Simulation summary

## Cd (Fm-3m), (111) surface, 7.6 Å film
PBE results
remark: doubtful: it includes the strain energy of another functional's geometry
surface energy σ: 0.2 J/m²
experiment: Cd (phase not stated): mean surface energy = 0.67 J/m² (573 K)

## VTa₂C₃ (Immm), (010) surface plane, 8.7 Å film
PBE results
remark: doubtful: it includes the strain energy of another functional's geometry
surface energy σ: 1.4 J/m²

## Ba3Al2Si2 (Immm), (010) surface, 10.0 Å film
PBEsol results
surface energy σ: 0.7 J/m²

## fcc Ac, (110) surface plane, 7.8 Å film
r2SCAN results
surface energy σ: 0.7 J/m²